First-principles data

compound & symmetry & method & cell volume per atom [Å^3/atom] \\
\hline
Ni$_{2}$FeSe$_{4}$ & #12 & r2SCAN+rVV10 & 17.5 \\